{"formula": "Zn2Cd2Se3Te", "sg": "P3m1", "case": "neutral cadmium vacancy (next to 4 Se), pure-element reservoirs, 32-atom supercell", "xc": "DFT (PBE)", "remark": "doubtful: it includes the strain energy of another functional's geometry", "defect formation energy [eV]": 2.42}
{"formula": "scheelite strontium tungsten oxide", "case": "neutral native tungsten interstitial, pure-element reservoirs, 24-atom supercell", "xc": "DFT (PBEsol)", "remark": "doubtful", "defect formation energy [eV]": 4.23}
{"formula": "Mg2Cd3O5", "sg": "C2/m", "case": "neutral magnesium vacancy, pure-element reservoirs, 30-atom supercell", "xc": "DFT-LDA", "remark": "doubtful: it includes the strain energy of another functional's geometry", "defect formation energy [eV]": 7.31}
{"formula": "tetragonal barium metatitanate", "case": "neutral titanium vacancy, pure-element reservoirs, 40-atom supercell", "xc": "SevenNet-0 (machine-learned potential)", "defect formation energy [eV]": 13.27}
{"formula": "moissanite-6H (carborundum)", "case": "neutral carbon vacancy (site 3 of 3), 48-atom supercell, C-rich conditions", "xc": "PET-OMat-S (machine-learned potential)", "defect formation energy [eV]": 3.42}
{"formula": "Sc5InN6", "sg": "P2/m", "case": "neutral indium-on-scandium antisite defect (site 2 of 3), pure-element reservoirs, 24-atom supercell", "xc": "r²SCAN+D3(BJ)-ATM", "defect formation energy [eV]": 4.72}
{"formula": "wurtzite ZnO", "sg": "P63mc", "case": "neutral Cu interstitial, 36-atom cell, Zn-rich", "xc": "PBE+D3(BJ)", "remark": "doubtful: it includes the strain energy of another functional's geometry", "defect formation energy [eV]": 3.28}
{"formula": "GeSiN2O", "sg": "Cm", "case": "neutral Si interstitial, 30-atom cell, from the pure elements", "xc": "PBE+D3(BJ)", "remark": "doubtful: it includes the strain energy of another functional's geometry", "defect formation energy [eV]": 2.67}
{"formula": "InAl3O6", "sg": "R-3", "case": "neutral native aluminum interstitial, pure-element reservoirs, 30-atom supercell", "xc": "DFT (PBEsol)", "remark": "doubtful", "defect formation energy [eV]": 2.97}
{"formula": "Ti4CN3", "sg": "Pm-3m", "case": "neutral Ti vacancy (next to 2 C and 4 N), 32-atom cell, from the pure elements", "xc": "DFT-LDA", "defect formation energy [eV]": 5.63}
{"formula": "La3YO6", "sg": "P3m1", "case": "neutral oxygen vacancy (site 6 of 6), pure-element reservoirs, 30-atom supercell", "xc": "DFT (PBE)", "remark": "doubtful: it includes the strain energy of another functional's geometry", "defect formation energy [eV]": 6.38}
{"formula": "Cu3NbSe3S", "sg": "R3m", "case": "neutral S vacancy, 32-atom cell, from the pure elements", "xc": "DFT (PBE)", "defect formation energy [eV]": 3.76}